AFQMC on cohesion (with the RPA's size correction) predicts that AlKSiSe4 (I222) has a cohesive energy by AFQMC of 3.86 eV per atom and a share of the cohesive energy that comes from correlation of 38 %.
r2SCAN+rVV10 predicts that NiZnLa2S5 (Pnma) has a volume of 20.0 Å³/atom.
r2SCAN meta-GGA gives TiRhCu2O6 (P2_1) a net magnetic moment of 0.02 μB/atom.
r2SCAN+rVV10 gives InBi3Te6 (C2/m) a volume of 36.0 Å³/atom.